When the jump of one solute Sn atom into a neighboring Ru vacancy in Ru (P63/mmc) (2.64 Å jump with fractional vector 0.33, 0.67, 0.5) is calculated with LAK + a wind-force scattering model (remark: the same calculation in r2SCAN missed its lab check; its sign is often wrong in transition metals), the wind effective valence times resistivity, K, with the current parallel to the atomic jump (negative sign for a wind force along the electron flow) is 92 μΩ·cm.